BaAg₂Sn₃ [P6/mmm, #191] was studied in r2SCAN, where its lowest optical phonon at the zone centre (negative if imaginary) equals 29.92 cm⁻¹.